DFT results

the gas-phase dissociation GaCl(OEt) → Ga(OEt) + Cl was studied in r²SCAN-D4//ωB97X-D3(BJ) (remark: not checked against measurements), where its bond dissociation energy (BDE) at 0 K equals 2.38 eV. The reaction [C4H10O3P]* + Mo(CO)6 → [C4H10O3P]Mo(CO)5* + CO at a full inhibitor layer of butylphosphonic acid (bound by BuPO3H2 + OH* → PC4H10O3* + H2O; 3.4 per nm²) on a-SiO2 with a surface OH coverage of 4.1 per nm² (simulation cell cross-section 1.45 nm²) was studied in optB88-vdW//r²SCAN+rVV10 (remark: not checked against measurements; one patch of a glass that a learned potential made; the slab has a lower form), where its ΔE_r for forming the adsorbed products from the non-interacting reactants equals 0.29 eV. Within rev-vdW-DF2, single Cl adatom on a freestanding 1T-ZrS2 monolayer (remark: a carrier spreads over the cell; its spin or shape changed in this method; not checked against measurements) is found to have a binding energy of the free neutral atom to the sheet (positive if bound) of 1.23 eV. An oxygen divacancy (Vac_O–Vac_O) in InGaZnO4 (P2/m) (no cation disorder, O site with first shell of 1 Ga + 3 In at mean distance 2.15 Å and O site with first shell of 1 Ga + 3 In at mean distance 2.15 Å, net spin moment 1 μB in charge state +3 and 0 μB in charge state +2) was studied in DD-r²SCAN (remark: one charge is never the lowest (negative U)), where its mass-weighted displacement ΔQ between charge states +3 and +2 equals 5.47 amu^½ Å and its largest shift in atomic position between the relaxed +3 and +2 charge states equals 0.21 angstrom. The (3 -1 1) surface plane of TiN (Fm-3m) (unreconstructed stepped surface with (100) terraces, edge termination ranked second in stability by PBEsol at midpoint chemical potentials, minimum coordination number 3 (on Ti), N-deficient by 0.5 atoms per period vs. bulk and terraces) was studied in RPBE on rescaled PBEsol geometries (remark: not checked against measurements), where its specific surface energy (chemical potentials midway between the pure elements' limits) equals 2.3 J m-2. Within r2SCAN, Be_Ru at the (0001) I1 stacking fault in Ru (P63/mmc) is found to have a Bader charge on Be at the site closest to the fault plane of 1.36 e, a nearest-neighbour distance of Be at the site closest to the fault plane of 2.642 angstrom, a Bader charge of Be far from the fault of 1.42 e, a shortest bond length of Be in the bulk-like region away from the fault of 2.616 angstrom and a relaxation volume Ω_rel in the bulk-like region distant from the fault of -2.9 Å3. Within rev-vdW-DF2, RuO4 adsorbed on Al-terminated RuAl(100) precovered with 14.9 Al per nm² (1.07 nm² cell) (remark: the surface itself rearranges; an adsorbed state may be short-lived; it may split as it lands; the layer is metastable) is found to have an adsorbate-induced work function change of 0.18 eV and a wavenumber of the stiffest harmonic adsorbate mode of 635 cm-1. the aqueous reaction Si(OH)3-NHSiH3 + HF2⁻ (Si–N scission, SiN_x cluster model) (3 additional explicit H₂O, etchant at 1 mol L⁻¹, associative reaction path) was studied in ωB97M-V/SMD//B3LYP-D4 (remark: this method missed its lab check; ωB97M-V's Si-N barriers are far below those from measured etch rates), where its ΔG‡ at 25 °C (maximum rise in G from the reactants or any prior minimum) equals 56.5 kJ/mol, its log₁₀(k_TST/s⁻¹) per bond (25 °C, [etchant] = 1 M) equals 2.9 and its log10 k_Eyring (second order, per bond, k in L mol⁻¹ s⁻¹, dilute limit, 25 °C) equals 2.9. Within HSE06 at r²SCAN's lattice, a hydrogen–boron defect pair (H_i–B_Mg) in MgO (Fm-3m) (charge +2, Cs symmetry, local vibrational mode: the 3rd highest of 7) (remark: its lab check passed, but had no case like this) is found to have a mode frequency (harmonic) of 1191 cm-1. Within r2SCAN, an In atom (bonded to 4 O; 2.49 Å from the defect) at an O vacancy holding two H (charge 0; as two H on metals; the missing O was bonded to 3 In; nearest metals In at 1.7 Å, In at 2.3 Å, In at 2.3 Å, In at 3.1 Å and In at 3.6 Å) in amorphous In-Ga-Zn oxide (In:Ga:Zn = 10:1:1) (remark: such values missed their lab check, which had only other elements; a learned potential made the glass) is found to have a ¹¹⁵In C_Q of 332 MHz and a quadrupolar asymmetry of 0.20. Cu(110) + 1.4 F/nm² (adsorbed on the bare surface) (0.72 nm^2 surface supercell) was studied in rev-vdW-DF2//r²SCAN+rVV10 (remark: r2SCAN+rVV10 missed its lab check on level shifts), where its work function Φ equals 5.21 eV and its work function change upon surface modification equals 0.49 eV. Within ωB97M-V//PBE0-D3(BJ), the gas-phase reaction Pt(vtms)(CO)3 → Pt(CO)3 + SiMe3(vinyl) (vtms: vinyltrimethylsilane) (remark: not checked against measurements) is found to have a BDE at 298 K of 38.3 kJ/mol, a ΔG_r at 298 K and 1 bar of -13 kJ/mol, a ΔG_r at 500 K and 1 bar of -51 kJ/mol and a ΔG_r at 700 K and 1 bar of -88 kJ/mol.